Calculated properties

r2SCAN+rVV10 gives SnSe2 (space group Pa-3) an energy relative to the I4/mcm structure of 10.93 meV/atom. PBEsol+D3(BJ) predicts that tetragonal Al2Cu (space group I4/mmm) (remark: doubtful: it includes the strain energy of another functional's geometry) has an energy relative to the I4/mcm structure of 76.82 meV/atom. PET-OMat-S (machine-learned potential) predicts that CoSi2 (space group C2/m) has an energy relative to the I4/mcm structure of -11.07 meV/atom. HSE predicts that rhombohedral ordered In0.5Al0.5Te (space group R-3m) (remark: doubtful: it includes the strain energy of another functional's geometry) has an energy relative to the I4/mcm structure of 118.0 meV/atom.